{"formula": "Mo2WTe6", "case": "sheet", "xc": "Stillinger-Weber (force field)", "remark": "doubtful: the cell and its end members may not have kept one structure", "mixing energy relative to isostructural MoTe2 and WTe2 sheets [meV/atom]": 0.001}
{"formula": "ordered Mo0.25W0.75Te2", "case": "two-dimensional crystal", "xc": "rSCAN", "remark": "doubtful: it includes the strain energy of another functional's geometry", "mixing energy relative to isostructural MoTe2 and WTe2 sheets [meV/atom]": -0.937}